First-principles data

Task: estimate the optB86b-vdW on r2SCAN geometries result for substitutional vanadium on the Os site in OsAl [Pm-3m, cubic].
Answer: local magnetic moment on V 0.28 μ_B

Task: estimate the r²SCAN result for vacancy-mediated vanadium diffusion in NiAl [Pm-3m, cubic] (on the Ni sublattice, in a pair with one Ni vacancy).
Answer: transition-state vanadium magnetic moment 2.01 μ_B, relaxation volume ΔV_rel at the transition state 9.8 Å^3, shortest V-Al interatomic distance at the saddle point 2.55 Å and shortest V-Ni interatomic distance at the saddle point 2.82 Å